Computed values

* PdSi (palladium monosilicide) (space group Pnma, orthorhombic), Pd on Si's site paired with one Si vacancy: r2SCAN meta-GGA (remark: not checked against measurements; a lower path may exist) migration volume (along a) 5.3 Å³, Vineyard attempt frequency (along a) 7.9 THz, magnitude of the saddle's imaginary frequency (along a) 2.2 THz